Q: What does GGA-PBEsol give for AlCuO$_{8}$W$_{2}$ in C2/c, monoclinic?
A: The ρ is 7.817 g/cc, the ⟨d$_{NN}$⟩ is 1.872 angstrom, the cell length a is 9.071 angstrom, the lattice constant b is 11.22 angstrom, the unit-cell edge length c is 4.894 angstrom and the lattice angle β of the conventional cell is 90.31 degrees.

Q: What does r2SCAN meta-GGA give for Th3B2C3 in P2/m?
A: The electronic density of states near the Fermi level (within about 0.4 eV) is 0.347 states/eV per atom.

Task: estimate the PBEsol+D3(BJ) result for ordered CaTe$_{0.75}$Se$_{0.25}$ in Pm-3m, cubic.
Answer: enthalpy of formation -1.84 eV per atom

Task: estimate the GGA-PBEsol result for Ba$_{5}$CdO$_{6}$ in Pmmm, orthorhombic (remark: doubtful).
Answer: hole effective mass (harmonic mean over directions) 0.919 m_0

Task: estimate the GGA-PBEsol result for a 2D form of S$_{2}$Zr.
Answer: calculated largest E$_{g}$ near the Fermi energy 1.029 eV and calculated energy separation between the highest filled and lowest empty states 1.029 eV

Task: estimate the DFT-LDA result for ordered GaAs$_{0.25}$P$_{0.75}$ in P-43m, cubic.
Answer: polycrystalline shear modulus in the Voigt-Reuss-Hill approximation 53.71 GPa, VRH-averaged elastic modulus E 133.3 GPa, alloy formation enthalpy from the F-43m parent compounds GaAs and GaP 6.722 meV/atom, Poisson's ratio from the Hill-averaged bulk and shear moduli 0.241, Vickers hardness (empirical model) 8.111 GPa and polycrystalline longitudinal sound velocity 5.869 km/s

Q: What does SCAN give for a 2D form of SSb$_{6}$Te$_{8}$ in C2/m, monoclinic (2 layers)?
A: The E$_{vac}$ − E$_{VBM}$ is 4.85 eV.

Task: estimate the GGA-PBEsol result for the (010) surface of AsGa$_{3}$P$_{2}$ in Imm2, orthorhombic (11.7 Å film).
Answer: E$_{vac}$ − E$_{VBM}$ 5.10 eV

Q: What does GGA-PBEsol give for BaN$_{2}$O$_{4}$SrTa$_{2}$ in I-42m, tetragonal?
A: The hole effective mass (harmonic mean over directions) is 0.323 m_0.

Q: What does GGA-PBE give for the (11-20) surface of CoNiSi$_{4}$ in R-3m, rhombohedral (5.7 Å film)?
A: The work function Φ is 4.85 eV.

Task: estimate the PET-MAD-S 1.6 (machine-learned potential) result for ordered Ta$_{0.25}$Nb$_{0.75}$ in Fm-3m, cubic.
Answer: enthalpy of formation 0.00 eV per atom

Q: What does SevenNet-l3i5 (machine-learned potential) give for the (001) surface of GdN in Fm-3m (15.0 Å film)?
A: The γ$_{surf}$ is 0.80 J m-2.

Task: estimate the GGA-PBE result for the (110) surface of SnIrO4 in I41md (4.6 Å film).
Answer: electronic density of states near the Fermi level (within about 0.2 eV) 0.774 states/eV per atom

Task: estimate the GGA-PBE result for the (110) surface of CrN$_{2}$Ti in P4/mmm, tetragonal (6.2 Å film).
Answer: work function Φ 3.33 eV

Task: estimate the DFT-LDA result for the (0001) surface of ScInO3 in R-3 (14.5 Å film).
Answer: EA 3.85 eV

Task: estimate the r2SCAN meta-GGA result for a 2D form of Al$_{4}$GaInSe$_{6}$ (remark: doubtful).
Answer: EA 3.78 eV